First-principles data

Crystal & Space group & lab value & Functional & Result \\
\hline
rhombohedral LiSbO$_{3}$ & R$\bar{3}$ & - & r²SCAN+D3(BJ) & formation enthalpy -1.87 eV per atom \\
tetragonal TiCaO$_{3}$ & - & TiCaO3 (Pnma): band gap = 3.5 eV (approximate value) & DFT (PBEsol) & calculated bandgap 2.34 eV \\